Calculated properties

Ta at the Σ5 (310)[001] symmetric tilt grain boundary in bcc Mo, substituting on the most open Mo site, one solute atom per 0.78 nm² by DFT-r2SCAN (remark: this method missed its lab check) -> dopant or impurity segregation energy, bulk Mo substitutional site as zero (negative if trapped) 0.03 eV